With ωB97M-V//r2SCAN+rVV10, we obtain for the reaction O-GeCl3* + Sb(SiMe3)3 → O-GeCl2(Sb(SiMe3)2)* + SiMe3Cl (ligand swap with a co-reactant; following O-H* + GeCl4 → O-GeCl3* + HCl; the grafted Ge is bonded to one O of the surface) on hydroxylated α-cristobalite SiO2(101) with 4.9 single silanols per nm² (1.63 nm² surface cell) (remark: not checked against measurements) a forward reaction barrier from the adsorbed state of 0.48 eV, a relative energy of the transition state (zero = separated reactants) of -0.38 eV, a reverse barrier from the adsorbed products of 1.70 eV and an overall barrier height, largest energy difference between any state and a later, higher one, counting desorption of 0.70 eV.
Calculations on the etch step (*Ge)GeCl3 → *GeCl + GeCl2(g) (GeCl2 leaving; once the site has reacted with 2 HCl) on Si0.5Ge0.5(100)-(2×1), with one Cl on each dimer atom (at the Ge that starts bonded to Cl at 2.15, Cl at 2.15, Cl at 2.16 and Ge at 2.49 Å, whose 2.15 Å bond breaks, whose 2.49 Å bond breaks, 1.22 nm² cell) with rev-vdW-DF2//r2SCAN+rVV10 (remark: r2SCAN+rVV10 missed its lab check on barriers; includes the strain of a crowded layer; one random arrangement of the alloy) yield an activation energy E_a of 0.71 eV.
With RPBE//r2SCAN+rVV10, we obtain for the reaction Br* + H* → HBr(g) (recombinative desorption) at the two atoms of the upper terrace's last dimer (Si-Br and Si-H) on otherwise uncovered (2×1) Si(001) with SB steps in the rebonded configuration (4.73 nm² surface cell) (remark: r2SCAN+rVV10 missed its lab check on barriers; a lower path may exist; no saddle was found; other bonds change too; the steps were kept buckled, though a level form with spins is lower in some methods) an energy barrier of 2.34 eV.
Calculations on the reaction N-H* + SiH2(NMe2)2 → N-SiH2(NMe2)* + HNMe2 (first ligand exchange) on (0001) face of β-Si3N4 bearing 6.0 NH2 and 6.0 NH per 100 Å² (1.50 nm² supercell) with HSE06-D3(BJ)//r2SCAN+rVV10 with a ωB97M-V cluster correction (remark: r2SCAN+rVV10 missed its lab check on barriers; a higher saddle may lie on the way) yield a barrier height ΔE‡ referenced to the adsorbed reactant state of 1.32 eV, a transition state energy E_TS referenced to the non-interacting reactants of 0.73 eV, a reverse barrier from the adsorbed products of 1.44 eV and a largest energy rise from any state to any later state along the reaction coordinate, including product desorption of 1.32 eV.
With r2SCAN+rVV10, we obtain for the reaction O-H* + BCl3 → O-BCl2* + HCl (first ligand exchange) on hydroxylated m-HfO2(001) (7.6 bridging OH nm⁻²) (1.06 nm² supercell) (remark: this method missed its lab check on barriers; a higher saddle may lie on the way; a lower path may exist) a barrier height ΔE‡ referenced to the adsorbed reactant state of 1.04 eV, a transition state energy E_TS referenced to the non-interacting reactants of -1.00 eV and a reverse activation energy from an intermediate of 1.68 eV.
Calculations on the reaction O-H* + ZrCl4 → O-ZrCl3* + HCl (first ligand exchange) on chlorinated α-Al2O3(0001) (5.1 nm⁻² terminal Cl, 5.1 nm⁻² bridging OH) (1.37 nm² supercell) with RPBE//r2SCAN+rVV10 (remark: r2SCAN+rVV10 missed its lab check on barriers) yield a barrier height ΔE‡ referenced to the adsorbed reactant state of 2.96 eV, a transition state energy E_TS referenced to the non-interacting reactants of 3.88 eV and a reverse activation energy from an intermediate of 0.49 eV.
With r2SCAN+rVV10, we obtain for the reaction SiCl4(g) → SiCl3* + Cl* (dissociative adsorption; the two halves go to neighbouring atoms of two dimers in one row) at whichever two nearby dimer atoms give the lowest path (bare Ge and bare Ge) on clean Ge(001)-2×1 (2.56 nm² cell) (remark: this method missed its lab check on barriers; a lower path may exist) a forward reaction barrier from the adsorbed state of 0.41 eV, a relative energy of the transition state (zero = separated reactants) of -0.02 eV, an activation energy for the back reaction of 1.52 eV and an overall reaction barrier, maximum energy rise from any state to a subsequent state of 0.41 eV.